PET-OMat-S (machine-learned potential) gives TaNbRu2 (space group P4mm) (+1.5% biaxial strain in the (110) plane) a strain energy per atom of 6.073 meV per atom and an average in-plane stress (σ_xx + σ_yy)/2 (tensile > 0) of 3.911 GPa.
MACE-MPA-0 (machine-learned potential) predicts that monoclinic MgCd3Zn3O7 (space group Cm, monoclinic) (+1.6% uniaxial deformation along [001], cell otherwise fixed) has a strain energy per atom of 1.919 meV per atom and a σ_uniaxial (tensile > 0) of 2.706 GPa.
GFN1-xTB (tight binding) gives rhombohedral ordered Ge0.9Si0.1 (space group R3m, rhombohedral) (+2.25% shear deformation between [1-100] and [0001]) a strain energy per atom of 1.163 meV per atom and a shear stress σ_s of 0.676 GPa.
DFT (PBEsol) predicts that beta-germanium(IV) nitride (space group P63/m, hexagonal) (under uniaxial strain of +1.2% in the [1-100] direction) has a strain energy per atom of 1.057 meV per atom and a σ_uniaxial (tensile > 0) of 2.497 GPa.
rev-vdW-DF2 gives orthorhombic ordered GeS0.5Se0.5 (space group Pmn21, orthorhombic) (biaxially strained by +2.4% in the (010) plane, cell otherwise fixed) a strain energy per atom of 6.999 meV per atom and an average in-plane stress (σ_xx + σ_yy)/2 (tensile > 0) of 2.108 GPa.
WC predicts that cubic ordered Rb0.5K0.5CaF3 (space group Fm-3m, cubic) (+3% uniaxial deformation along [001], cell otherwise fixed) has a strain energy per atom of 5.552 meV per atom and a σ_uniaxial (tensile > 0) of 3.280 GPa.
EAM (force field) predicts that tetragonal PtPd2 (space group I4/mmm, tetragonal) (under uniaxial strain of +1% in the [100] direction) has a strain energy per atom of 0.810 meV per atom and a σ_uniaxial (tensile > 0) of 1.748 GPa.
PET-OMat-S (machine-learned potential) predicts that tetragonal dinickel boride (Ni2B) (space group I4/mcm, tetragonal) (biaxially strained by +2% in the (110) plane, cell otherwise fixed) has a strain energy per atom of 11.67 meV per atom and an average in-plane stress (σ_xx + σ_yy)/2 (tensile > 0) of 10.12 GPa.
DFT-LDA predicts that tetragonal ordered Sn0.5Ge0.5C7 (space group P-4m2, tetragonal) (+1% biaxial strain parallel to (001)) has a strain energy per atom of 3.335 meV per atom and an average in-plane stress (σ_xx + σ_yy)/2 (tensile > 0) of 7.232 GPa.
PET-OMat-S (machine-learned potential) gives monoclinic PtNi3SiGe3 (space group Pm, monoclinic) (-2.4% biaxial strain parallel to (001)) a strain energy per atom of 10.58 meV per atom and an average in-plane stress (σ_xx + σ_yy)/2 (tensile > 0) of -5.036 GPa.
CHGNet 0.3.0 (machine-learned potential) predicts that tetragonal Mo2Co2Ni (space group I4/mmm, tetragonal) (+0.75% biaxial strain parallel to (110)) has a strain energy per atom of 0.610 meV per atom and an average in-plane stress (σ_xx + σ_yy)/2 (tensile > 0) of 0.843 GPa.
GFN1-xTB (tight binding) predicts that tetragonal Bi2Se (space group I41/amd, tetragonal) (under uniaxial strain of +0.5% in the [001] direction) has a strain energy per atom of 0.201 meV per atom and a σ_uniaxial (tensile > 0) of 0.386 GPa.
MACE-MPA-0 (machine-learned potential) predicts that orthorhombic ordered Ge0.5Sn0.25Si0.25O2 (space group Immm, orthorhombic) (biaxially strained by -2.4% in the (010) plane, cell otherwise fixed) has a strain energy per atom of 23.29 meV per atom and an average in-plane stress (σ_xx + σ_yy)/2 (tensile > 0) of -16.46 GPa.
DFT (PBEsol) gives monoclinic aluminium sulfide (Al2S3) (space group Cc, monoclinic) (-4.5% biaxial strain parallel to (001)) a strain energy per atom of 24.18 meV per atom and an average in-plane stress (σ_xx + σ_yy)/2 (tensile > 0) of -4.635 GPa.
rigid-ion Morse (force field) predicts that ilmenite-type zinc metatitanate (under uniaxial strain of +2.4% in the [11-20] direction) has a strain energy per atom of 4.497 meV per atom and a σ_uniaxial (tensile > 0) of 5.771 GPa.
GFN1-xTB (tight binding) gives tetragonal Ru7Co (space group P4/mmm, tetragonal) (under uniaxial strain of +0.8% in the [001] direction) a strain energy per atom of 0.854 meV per atom and a σ_uniaxial (tensile > 0) of 2.045 GPa.
rigid-ion Morse (force field) predicts that akimotoite (magnesium metasilicate) (space group R-3, rhombohedral) (+2% uniaxial deformation along [0001], cell otherwise fixed) has a strain energy per atom of 3.954 meV per atom and a σ_uniaxial (tensile > 0) of 6.718 GPa.
PET-OMat-S (machine-learned potential) gives rhombohedral ordered In0.2Ga0.8As0.2Sb0.8 (space group R3m, rhombohedral) (-2% biaxial strain parallel to (0001)) a strain energy per atom of 7.256 meV per atom and an average in-plane stress (σ_xx + σ_yy)/2 (tensile > 0) of -2.000 GPa.
rigid-ion Morse (force field) gives SrTiO3 (space group R3m) (+2.25% biaxial strain in the (11-20) plane) (remark: doubtful) a strain energy per atom of 12.83 meV per atom and an average in-plane stress (σ_xx + σ_yy)/2 (tensile > 0) of 7.304 GPa.
PET-MAD-S 1.6 (machine-learned potential) gives hexagonal Mg17La2 (space group P63/mmc, hexagonal) (-2% biaxial strain parallel to (11-20)) a strain energy per atom of 5.936 meV per atom and an average in-plane stress (σ_xx + σ_yy)/2 (tensile > 0) of -1.996 GPa.
DFT (PBE) gives marcasite-type iron diselenide (space group Pnnm, orthorhombic) (under uniaxial strain of -1.5% in the [001] direction) (remark: doubtful) a strain energy per atom of 2.434 meV per atom and a σ_uniaxial (tensile > 0) of -3.017 GPa.
PET-OMat-S (machine-learned potential) gives monoclinic ordered ZnGe0.5Si0.5N2 (space group Pc, monoclinic) (under uniaxial strain of -1% in the [001] direction) a strain energy per atom of 0.852 meV per atom and a σ_uniaxial (tensile > 0) of -2.451 GPa.
PET-OMAD-S (machine-learned potential) predicts that a nanosheet of germanium phosphide (GeP) (-0.5% in-plane biaxial strain) has a strain energy per atom of 0.440 meV per atom and a mean in-plane 2D stress (positive = tensile) of -0.454 N/m.
AM05 predicts that wurtzite copper iodide (space group P63mc, hexagonal) (under uniaxial strain of +3% in the [0001] direction) has a strain energy per atom of 4.511 meV per atom.
DFT-LDA gives Ti2SeS (space group Pmm2) (+3.6% biaxial strain in the (010) plane) a strain energy per atom of 35.88 meV per atom and an average in-plane stress (σ_xx + σ_yy)/2 (tensile > 0) of 10.50 GPa.
PET-OMAD-S (machine-learned potential) gives orthorhombic TiNbRu4IrAl3 (space group Amm2, orthorhombic) (-0.75% biaxial strain parallel to (100)) a strain energy per atom of 1.791 meV per atom and an average in-plane stress (σ_xx + σ_yy)/2 (tensile > 0) of -2.798 GPa.
DFT (PBE) gives Nb3Sb (space group Pm-3n) (-0.8% uniaxial strain along [001]) a strain energy per atom of 1.096 meV per atom and a σ_uniaxial (tensile > 0) of -2.244 GPa.
PET-MAD-S 1.6+D3(BJ) (machine-learned potential) predicts that AlN (space group Fm-3m) (-3% biaxial strain in the (001) plane, other dimensions held) has a strain energy per atom of 29.70 meV per atom and an average in-plane stress (σ_xx + σ_yy)/2 (tensile > 0) of -21.44 GPa.
DFT (PBE) predicts that tetragonal FeCoNi (space group I4mm, tetragonal) (biaxially strained by +2% in the (100) plane, cell otherwise fixed) (remark: doubtful) has a strain energy per atom of 10.24 meV per atom.
rigid-ion Morse (force field) gives cubic ordered BaZr0.5Ti0.5O3 (space group Fm-3m, cubic) (-2% biaxial strain parallel to (001)) a strain energy per atom of 10.07 meV per atom and an average in-plane stress (σ_xx + σ_yy)/2 (tensile > 0) of -6.126 GPa.
GFN1-xTB (tight binding) predicts that hexagonal ordered W0.5Mo0.5SSe (space group P-6m2, hexagonal) (under uniaxial strain of +1% in the [1-100] direction) (remark: doubtful: it relaxed to a cell whose proportions differ from the given one's by over 8%) has a strain energy per atom of 0.873 meV per atom and a σ_uniaxial (tensile > 0) of 1.522 GPa.
PET-OMat-S (machine-learned potential) predicts that L10 PtZn (+1% biaxial strain parallel to (001)) has a strain energy per atom of 1.534 meV per atom and an average in-plane stress (σ_xx + σ_yy)/2 (tensile > 0) of 1.657 GPa.